Simulation summary

Crystal  Space group  Case  Method  Remark  Result
AgAuSe  Cc, #9  197Au Mössbauer spectroscopy  r²SCAN+rVV10  -  ΔE_Q(Au) -4.40 mm/s; principal component of the electric field gradient at the gold site -41.3 ×10²¹ V/m²; EFG asymmetry parameter η at the Au site 0.14
PtCu3Zn  C2/m, #12  -  DFT-r2SCAN  -  principal component of the electric field gradient at the platinum site -3.83 ×10²¹ V/m²; EFG asymmetry parameter η at the Pt site 0.05
BiMgVO5  P2_1/c, #14  Mo incorporated on the vanadium sublattice, at the allowed chemical potentials that minimize its formation energy  r²SCAN with HSE06 band edges  further charges may be stable  energy of formation for net charge +1 with the electron chemical potential at the VBM -2.43 eV; energy of formation for net charge 0 with the electron chemical potential at the VBM 0.82 eV; energy of formation for net charge -1 with the electron chemical potential at the VBM 5.27 eV
Na2Li3AuO4  C2/m, #12  -  DFT-r2SCAN  -  abs(C_Q) for Au 377 MHz; highest ν_NQR(Au) 189 MHz
MgCd4O5  I-4  -  DFT-r2SCAN  -  rms atomic displacement of magnesium per Cartesian direction at 298 K 0.095 angstrom; rms atomic displacement of cadmium per Cartesian direction at 298 K 0.111 angstrom; rms atomic displacement of oxygen per Cartesian direction at 298 K 0.106 angstrom
K2Na4Fe2O5  P4_2/mnm, #136  -  DFT-r2SCAN  -  Néel temperature 47 K
La5Ir2Au  I4/mcm, #140  -  DFT-r2SCAN  -  abs(C_Q) for Au 136 MHz; highest ν_NQR(Au) 67.9 MHz
Sr3CaHf4O12  Pm, #6  Al incorporated on the Hf sublattice, 2c site (0.99, 0.25, 0.47), most favorable growth conditions for this defect  r²SCAN with HSE06 band edges  -  ΔH_f (E_F = E_VBM + E_g/2) 0.13 eV
FrEuI3  Cmcm  -  r²SCAN+U  -  θ_CW -2.6 K
BaSr2O3  P-3m1, #164  H interstitial defect, at the allowed chemical potentials that minimize its formation energy  r²SCAN with HSE06 band edges  further charges may be stable  ΔH_f (E_F = E_VBM + E_g/2) 0.50 eV
La3Pt2Zn2Ge4  Immm, #71  neutral missing Ge atom, Wyckoff position 4j (0.5, 0, 0.19), Ge-rich limit  DFT-r2SCAN  ends as Zn on Ge's site, 5.0 Å from a vacancy of Zn  E_f 1.81 eV
AgAu2SiTe4  I-42m, #121  -  r²SCAN+rVV10  -  principal component of the electric field gradient at the gold site -1.98 ×10²¹ V/m²; EFG asymmetry parameter η at the Au site 0.00; abs(C_Q) for Au 26.2 MHz; highest ν_NQR(Au) 13.1 MHz
black P  Cmce  interstitial P  r²SCAN+rVV10 with HSE06 band edges  further charges may be stable  (0/−1) level relative to the valence band maximum 0.02 eV; (0/−1) level's depth below the conduction band minimum 0.38 eV
eulytite-type Bi4Ge3O12(110) covered by tetragonal NbP(103)  -  -  r²SCAN+rVV10 with HSE06 band edges  this method failed a lab check: a barrier's change between two metals on one substrate  n-SBH 1.65 eV
TlCd(NO2)3  R3, #146  interstitial Cd  r²SCAN with HSE06 band edges  further charges may be stable  ΔE_b (classical, nonradiative hole capture, q = +1) 0.14 eV; photoluminescence peak energy for radiative recombination of a valence-band hole with the defect in charge state +1 0.74 eV; spectral width of the emission at T = 300 K (h⁺ capture, initial q = +1) 0.73 eV
Si2N2O  Cmc2_1, #36  O-C pair (O(N)–C(N))  DFT-HSE06  C_N–O_N(0) is lower with its parts further apart  pair binding energy (Fermi energy at mid-gap, positive means attraction) 0.95 eV; pair binding energy (neutral defects, positive means attraction) 2.93 eV